Computed values

cubic Rb4AgZn3F12 (rubidium silver zinc fluoride) (Im-3m) by r2SCAN → net magnetic moment 0.05 μB/atom
CsAmCl3 (P4/mbm) by r²SCAN+rVV10 → net magnetic moment 1.40 μB/atom
orthorhombic BaNiF5 (barium nickel fluoride) (Immm) by r²SCAN+U → net magnetic moment 0.00 μB/atom
triclinic UTe4Br5 (P-1) by r²SCAN+rVV10 → net magnetic moment 0.00 μB/atom